{"compound": "TiPt2", "space_group": "Immm", "method": "derived from r2SCAN, and from the RPA on the lowest face (on RPBE's orbitals, with r2SCAN's relaxation)", "shear modulus times atomic spacing, normalized by the random-phase approximation (RPA) surface energy": 9.7}